Calculated properties

1. Hf₃Rh₄ (R3̄): r²SCAN Fermi-level density of states 0.59 per eV per atom
2. Ca6Pd5In (Immm): r²SCAN Fermi-level density of states 0.48 per eV per atom
3. TiV₅Cr₆ (Immm): r²SCAN Fermi-level density of states 0.99 per eV per atom
4. SrMgPdSi₂ (I4̄m2): r²SCAN Fermi-level density of states 0.30 per eV per atom
5. Ti₄CrGa₃ (I4/mmm): r²SCAN Fermi-level density of states 0.62 per eV per atom
6. La₅ScIn₆ (Immm): r²SCAN Fermi-level density of states 0.49 per eV per atom
7. ScZr4Rh (C2/m): r²SCAN Fermi-level density of states 0.73 per eV per atom
8. Y₂Rh₄In₃ (Cmce): r²SCAN Fermi-level density of states 0.45 per eV per atom
9. Zr₂Ni₂Zn (Immm): r²SCAN Fermi-level density of states 0.84 per eV per atom
10. PdCu₅Au₄ (P4/mmm): r²SCAN Fermi-level density of states 0.27 per eV per atom
11. Ti₄BBi₂ (I4/mcm): r²SCAN Fermi-level density of states 0.61 per eV per atom
12. SmPdAl (Pnma): r²SCAN Fermi-level density of states 0.47 per eV per atom
13. InGa₅As₄ (R3m): r2SCAN+rVV10 Fermi-level density of states 0.075 per eV per atom
14. LaNi4Ge2 (I4/mcm): r²SCAN Fermi-level density of states 0.55 per eV per atom
15. AgMnO₃ (Cmmm): r2SCAN+U Fermi-level density of states 0.28 per eV per atom
16. Ni₅SiBi (P4/mmm): r²SCAN Fermi-level density of states 0.49 per eV per atom